Within LDA (VWN), V6WSn (Pm-3) is found to have a theoretical bandgap energy of 0.0 eV.
HfIr<sub>3</sub> (Pm-3m) was studied in mBEEF, where its average DOS within approximately ±0.2 eV of the Fermi level equals 0.635 states/eV per atom and its mean Fermi velocity ⟨v<sub>F</sub>⟩ equals 5.278 10⁵ m/s.
Within HSE12s, LuPd<sub>2</sub>Au (C2/m) is found to have a volume of 17 Å³ per atom.
Within rVV10, WMo2S4Te2 (Cm) (+2% uniaxial strain along [010]) is found to have an a-axis lattice constant of 13.32 angstrom, a length of lattice vector b of 3.405 angstrom, a lattice parameter c of 10.28 angstrom, a density of 6.541 g/cm3, a mean NN distance of 2.498 angstrom and a minimum first-shell distance around S of 2.410 angstrom.
Ag<sub>3</sub>SbO<sub>4</sub> (P-43n) (under uniaxial strain of -2% in the [110] direction) was studied in PET-OMat-S (machine-learned potential), where its volume equals 16 Å³ per atom.
Within PBEsol, LiPdIn<sub>2</sub> (Fm-3m) is found to have a C44 of 59.00 GPa, an isotropic Poisson ratio (VRH) of 0.327, a polycrystalline P-wave velocity of 3.908 km s⁻¹, a polycrystalline transverse sound velocity of 1.979 km s⁻¹ and an elastic Debye temperature θ<sub>D</sub> of 255.5 K.
Al<sub>4</sub>ZnGa (P4/mmm) was studied in r²SCAN, where its ΔE<sub>f</sub> equals 0.0 eV atom⁻¹.
Cu<sub>3</sub>O (P-31m) (at p = 3 GPa) was studied in vdW-DF-C09, where its average DOS within approximately ±0.2 eV of the Fermi level equals 0.227 states/eV per atom.